DFT results

Calculations on Al on Ga's site near the interface of amorphous SiO2 on β-Ga2O3(-201) (2.5 Å into the β-Ga2O3 from interface 1) with TASK (remark: one site in one model; one charge is only metastable; includes a wider rearrangement of the stack; involves a charge at which the stack's own anions bond to each other; the same calculation in HSE06 missed its lab check) yield a defect transition energy (+2/0) measured upward from the top of the β-Ga2O3 valence band of -0.06 eV.
Calculations on an O vacancy defect near the interface of an amorphous Al2O3 film with a β-Ga2O3(-201) substrate (3.3 Å into the β-Ga2O3 layer from interface 1, site with 3 gallium neighbours) with HSE06 hybrid DFT (remark: one site in one model; this method missed its lab check) yield a defect transition energy (+2/0) measured upward from the top of the β-Ga2O3 valence band of 3.06 eV, a transition level below conduction band of β-Ga2O3 (+2/0) of 1.13 eV, a (+2/0) charge transition level above the VBM of amorphous Al2O3 of 2.37 eV and a trap level (+2/0) below EC of a-Al2O3 of 3.07 eV.